PBEsol on HSE06 geometries run on aluminum nitride, Ti at the Al position neighboring Ca at the Al position, charge -1, spin 1/2, about Cs symmetry, nucleus: Al with 4 N at 1.84 to 1.90 Å, 3.16 Å from the atom with the most spin, mean of 2 alike finished: aluminum-27 nuclear quadrupole coupling eQV_zz/h = -2.85 MHz, site spin magnetisation (Voronoi-cell integration) = 0.003 electrons
PBEsol on HSE06 geometries run on alpha-Al2O3 (R-3c), C on O's site next to Zn on Al's site, charge 0, spin 1/2, about C1 symmetry, nucleus: Al with 6 O at 1.83 to 1.98 Å, 2.89 Å from the atom with the most spin (remark: this charge is never the stable one; the sign means little, as η is near 1) finished: aluminum-27 nuclear quadrupole coupling eQV_zz/h = 3.55 MHz